Compound  Space group  Theory  Electronic density of states at the Fermi level N(E$_F$) [per eV per atom]
Au$_3$Ni$_2$Hf$_3$  #189  DFT-r2SCAN  0.60